Computed values

- MoO2Cl2(ads) → MoO2Cl(ads) + Cl(ads) on Mo(110) at an O precoverage of 10.7 nm⁻², 1.12 nm² cell: RPBE//rev-vdW-DF2 (remark: the layer rearranges into a higher form than its reference, and a lower one may exist; an adsorbed state may be short-lived; it may split as it lands; the layer has a lower arrangement that the search missed; the barrier may be far too high, as the path may not begin at the reactant's lowest pose; no saddle was found on the path) E_max(proposed path) − E(adsorbed reactant) 1.13 eV
- clean (0001) facet of Ru, tetrakis(dimethylamido)hafnium adsorbed on a full inhibitor layer of acetylacetone (enol) (bound by Hacac → C5H7O2* + ½ H2; 2.5 per nm²), less one molecule per cell,, 1.57 nm² cell: optB88-vdW//r2SCAN+rVV10 (remark: not checked against measurements) molecular adsorption energy (negative if bound) -1.10 eV
- Ga2O3 (amorphous), O atom (bonded to 3 Ga; 3.67 Å from the defect) at an O vacancy holding one H (charge -1; as H on metal; the missing O was bonded to 3 Ga; nearest metals Ga at 1.6 Å, Ga at 1.6 Å, Ga at 2.1 Å, Ga at 3.3 Å and Ga at 3.4 Å): r²SCAN (remark: such values missed their lab check; a learned potential made the glass; metals trap two of the electrons, and in HSE06 such forms are almost never as stable as charge +1) electric quadrupole coupling constant C_Q of the O-17 nucleus 5.99 MHz, asymmetry ηQ of the quadrupole coupling tensor 0.80
- Zn7Mo (space group Fm-3m, no. 225): r2SCAN+rVV10//rev-vdW-DF2 (remark: not checked against measurements) harmonic ΔG of formation at 200 °C 0.000 eV/atom, harmonic ΔG of formation at 300 °C 0.003 eV/atom, harmonic ΔG of formation at 400 °C 0.006 eV/atom
- amorphous oxide with a metal composition of In:Ga:Zn = 2:3:1, Ga atom (neighbours O at 1.81, 1.81, 1.83 and 1.94 Å; nearest metal Zn at 2.79 Å; 2.73 Å from the defect) at an O vacancy (charge +2; the missing O was bonded to 2 Ga and 1 Zn; nearest metals Zn at 1.6 Å, Ga at 2.4 Å, Ga at 2.7 Å, Zn at 3.5 Å and Ga at 3.5 Å): r²SCAN (remark: such values missed their lab check; a learned potential made the glass) NQCC C_Q for Ga-71 24.6 MHz, asymmetry ηQ of the quadrupole coupling tensor 0.55
- N-covered Al(110) at a coverage of 4.4 N atoms/nm², starting from the clean surface, reaction N(g) → N(surface), 0.90 nm² cell: RPBE//r2SCAN+rVV10 (remark: r2SCAN+rVV10 missed its lab check; a rebuilt layer, which a real surface needn't reach) mean ΔE_rxn from zero up to this coverage -6.10 eV
- fully H-covered Si(111) (one terminal H per top Si), O atom (in Cl2HMoO2; bonded to Mo, and to 2 Si of the surface) of reacted MoO2Cl2 (split into Cl2MoO (on H and Si) and O (on Si)), coverage 0.87 per nm²: r2SCAN on r2SCAN+rVV10 geometries (remark: other products may be lower) Bader atomic charge q(O) in the electronic ground state -1.61 e, Bader charge of O with the core hole (hole charge included) -1.00 e, screening electrons gained by the adsorbate with the core hole (Bader count, which overstates charge transfer) 0.24
- SiCl2F on the Si-terminated (110) surface of Mo3Si: RPBE//rev-vdW-DF2 (remark: the same calculation in rev-vdW-DF2 missed its lab check) reaction energy of formation from gaseous HF, SiH4, HCl and H2 -3.00 eV